We ran r2SCAN ΔSCF on r2SCAN+rVV10 geometries on an Al atom (in C4H10AlO; bonded to O and C, and to 2 Mo of the surface) of reacted AlMe2(OiPr) (split into C4H10AlO (on Mo) and CH3 (on Mo)) on bare Mo(110) (coverage 0.89 per nm²) (remark: not checked against measurements; other products may be lower) and found that its core-level Al 2p3/2 binding-energy shift (relative to Al bonded to O and 2 C in gaseous AlMe2(OiPr), after adding the adsorbate-free surface's work function) is -2.27 eV, its initial-state part of the Al 2p3/2 shift (relative to Al bonded to O and 2 C in gaseous AlMe2(OiPr), after adding the adsorbate-free surface's work function) is 1.08 eV and its final-state (screening) part of the Al 2p3/2 shift (relative to Al bonded to O and 2 C in gaseous AlMe2(OiPr), after adding the adsorbate-free surface's work function) is -3.35 eV.